r2SCAN+rVV10 predicts that tetragonal ordered Sn0.5Ge0.5O (P4/nmm) (+2% uniaxial strain along [100]) (remark: without LO-TO splitting) has a maximum zone-center phonon frequency (no LO-TO splitting) of 556 cm^-1. hybrid DFT (HSE06) gives Sr2Ti2SnO8 (C2/m) a ρ of 4.769 g/cm3, an average distance from each atom to its closest neighbor of 2.026 Å, a cell length a of 11.80 Å, a lattice parameter b of 6.153 Å, a c-axis length of 5.308 Å and a lattice angle β of the conventional cell of 110.7 deg.